Simulation summary

We ran HSE06 on r²SCAN geometries on an In atom (bonded to 6 O; 3.85 Å from the defect) at interstitial H (charge +1; as a hydroxyl; nearest metals Zn at 2.6 Å, Ga at 2.7 Å, In at 2.7 Å, Zn at 2.7 Å and Zn at 2.8 Å) in amorphous InGaZnO₄ quenched at 270 K/ps (remark: such values missed their lab check, which had only other elements; a learned potential made the glass; the sign means little, as η is near 1) and found that its C_Q (e²qQ/h) of ¹¹⁵In is 158 MHz.